Calculated properties

compound  case  functional  mean Ca–O_carboxyl distance [Å]  d_avg(Ca–OH) [Å]  Ca–water bond distance (avg.) [Å]  number of solute–outer water hydrogen bonds with the solute as donor  count of accepted hydrogen bonds from outer-sphere water
[Ca(C2O4)(OH)(H2O)5]- in aqueous media  pentagonal bipyramidal, singlet, ligand bound by 1 carboxyl O; ligand, in any protonation state: oxalate  B3LYP-D4/C-PCM with 12 explicit outer waters  2.469  2.277  2.487  7  8